SevenNet-0 (machine-learned potential) run on cubic Cu2Ge (Fm-3m) finished: Hill shear modulus = 11.01 GPa, aggregate Young's modulus Y (VRH) = 31.89 GPa, elastic modulus C11 = 108.1 GPa, elastic modulus C12 = 100.3 GPa, elastic modulus C44 = 21.36 GPa, polycrystalline Poisson's ratio ν (Hill average) = 0.448